DFT-r2SCAN run on InNi6Ta (P4/mmm, No. 123) finished: width of the hyperbolic range of photon energy = 0.00 eV, chroma C* = 7, lightness L* = 83, redness a* = 3, yellowness b* = 6, least plasma energy over polarisations = 2.24 eV
DFT-HSE06 run on BaCdS2 (Pnma) finished: calculated band gap = 2.66 eV